Calculated properties

Formula; Symmetry; Case; Functional; Remark; Result
low-cristobalite SiO2(101) carrying 4.9 single (Q³) SiOH groups per 100 Å²; -; "reaction Zn-O-H* + SiCl4 → Zn-O-SiCl3* + HCl (next cycle's ligand exchange; following O-H* + ZnMe2 → O-ZnMe* + CH4 and then O-ZnMe* + H2O → O-Zn(OH)* + CH4; the grafted Zn is bonded to one O and one OH of the surface), simulation box cross-sectional area: 1.63 nm2"; r²SCAN+rVV10; -; "top of the slab's occupied states referenced to vacuum before the step -7.45 eV; energy of the slab's lowest unoccupied state relative to the vacuum level before reaction -1.85 eV"
alpha-quartz GeO2; -; S replacing O (S_O), charge +1, spin 1/2, about C1 symmetry, nucleus: O with 2 Ge at 1.73 to 1.75 Å, 3.02 Å from the atom with the most spin; r²SCAN on HSE06 geometries; "a lower, rearranged state exists; in a test radical the isotropic part was over 25% off the all-electron value"; "isotropic hyperfine parameter a for ¹⁷O -6.21 MHz; ¹⁷O dipolar hyperfine coupling T (A∥ = a_iso + 2T) -6.99 MHz"
amorphous In-Zn oxide (In:Zn = 2:1); -; "O atom (bonded to 3 In and 1 Zn; 3.56 Å from the defect) at an O vacancy (charge +2; the missing O was bonded to 4 In; nearest metals In at 2.4 Å, In at 2.4 Å, In at 2.7 Å, In at 2.9 Å and Zn at 3.6 Å)"; r2SCAN; "not checked against measurements; a learned potential made the glass; without the cell's charged background, about 0.2 eV higher per unit of positive charge; with the core hole its sign may differ"; "initial-state ΔBE(O 1s) vs. the O mean in the defect-free film -0.05 eV; initial-state O 1s core-level binding energy shift relative to the same atom in the defect-free structure 0.33 eV"
ordered Mg0.5Zn0.5Se; P-4m2; Rh replacing Mg (Rh_Mg), alloy with an ordered atomic arrangement; r²SCAN+rVV10 with HSE06 band edges; "less sure for a partly filled d or f shell; the host's gap may be too narrow"; "(1+/0) defect level above the top of the valence band 0.80 eV; (1+/0) defect level below the bottom of the conduction band 2.15 eV; (0/1−) defect level above the top of the valence band 2.33 eV; (0/1−) defect level below the bottom of the conduction band 0.61 eV"
rutile-phase GeO2 (space group P42/mnm) with 2.08% of the O atoms replaced by H (1.5×10²¹ cm⁻³); -; neutral dopants on a regular lattice, r2SCAN cell of the dopant-free crystal; r2SCAN; not checked against measurements; change in the Fermi level's height above the CBM on including SOC (rigid bands of the undoped host filled with as many electrons) 0.000 eV
reaction Ir(MeCp)(cod)* + O* → Ir(cyclo[CCH2CH2CHCHCH2CH2CH])(MeCp)* + OH* on Ir(111) precovered with 7.4 O per nm²; -; 1.61 nm² cell, cod: 1,5-cyclooctadiene; r²SCAN+rVV10//rev-vdW-DF2; "the same calculation in rev-vdW-DF2 missed its lab check on clean surfaces' barriers; includes a transfer of charge that depends on the cell, and is probably overstated"; ETS − EIS, with the reactants adsorbed separately as the initial state 1.33 eV
wurtzite ZnO with germanium substituted on 4.17% of cation sites and a compensating cation-vacancy concentration of 4.17% of cation sites; -; zero pressure, single Zn44Ge2O48 SQS realization, lowest switching path found with all atoms free to move independently, 48 f.u.; r²SCAN+rVV10; -; "transition-state cell volume normalized per cation site 23.83 Å³; (c/a)_TS 1.603; calculated band gap (at the transition state) 1.16 eV"
bare, unpassivated (001) surface of the monoclinic polymorph of HfO2; -; "Cl atom (in Cl4Ta; bonded to Ta, and to Hf of the surface; one of 2 alike) of reacted TaCl5 (split into Cl4Ta (on Hf and O) and Cl (on Hf)), at a coverage of 0.95/nm²"; r²SCAN ΔSCF on r²SCAN+rVV10 geometries; "not checked against measurements; the surface is metastable, as it has a lower form; other products may be lower"; "core-level Cl 2p3/2 binding-energy shift relative to Cl bonded to Ta in gaseous TaCl5, a mean over 5 such atoms -1.33 eV; initial-state term of the Cl 2p3/2 core-level binding-energy shift relative to Cl with an Ta neighbour in gaseous TaCl5, averaged over 5 such atoms -0.34 eV; ΔEFS(Cl 2p3/2) relative to the mean over 5 Cl atoms bonded to Ta in gaseous TaCl5 -0.99 eV"
monoclinic ZrO2; -; La–H complex (La_Zr–H_i), charge +1, spin 1/2, about C1 symmetry, nucleus: H with 1 O at 0.98 Å, 1 Zr at 2.34 Å and 1 La at 2.86 Å, part of the defect, 3.98 Å from the atom with the most spin; DD-PBE0 on HSE06 geometries; a lower, rearranged state exists; "A_iso(¹H) -0.01 MHz; ¹H dipolar hyperfine coupling T (A∥ = a_iso + 2T) 0.86 MHz; N↑ − N↓ in the atom's Voronoi cell 0.000 electrons"
In-Ga-Zn oxide (amorphous, 2:1:2 metal atomic ratio); -; "In atom (with a share of the trapped electrons; neighbours O at 2.14, 2.15 and 2.35 Å; nearest metal Zn at 2.71 Å; 3.26 Å from the defect) at interstitial H (charge -1; as a hydroxyl; nearest metals Ga at 2.3 Å, Zn at 2.4 Å, In at 2.9 Å, Zn at 3.1 Å and In at 3.3 Å)"; r²SCAN ΔSCF; "not checked against measurements; a learned potential made the glass; the structure isn't a minimum in HSE06; metals trap two of the electrons, and in HSE06 such forms are almost never as stable as charge +1; includes a lasting rearrangement of the glass; without the cell's charged background, about 0.2 eV higher per unit of positive charge"; In 3d core-level binding energy shift relative to the In average in the defect-free film -0.31 eV
luzonite Ga0.75Al0.25As; P-43m; Ca replacing Ga (Ca_Ga), alloy with an ordered atomic arrangement; DD-RSH-CAM; this method missed its lab check on levels; zero-phonon energy for electron capture at a centre of charge 0 1.63 eV
gaseous SiMe3Br; -; name: bromotrimethylsilane; G0W0@ωB97X-D3(BJ)//ωB97X-D3(BJ); -; "electron binding energy of occupied level 1, numbered downward from the highest with degenerate levels taken together 10.3 eV; electron binding energy of occupied level 2, numbered downward from the highest with degenerate levels taken together 11.7 eV; electron binding energy of occupied level 3, numbered downward from the highest with degenerate levels taken together 11.7 eV; electron binding energy of occupied level 4, numbered downward from the highest with degenerate levels taken together 13.9 eV; electron binding energy of occupied level 5, numbered downward from the highest with degenerate levels taken together 14.3 eV; electron binding energy of occupied level 6, numbered downward from the highest with degenerate levels taken together 14.8 eV"